{"formula": "Rb₂KCu₃Bi₂", "sg": "R-3m", "xc": "PBEsol", "remark": "doubtful", "me* [m_0]": 0.43}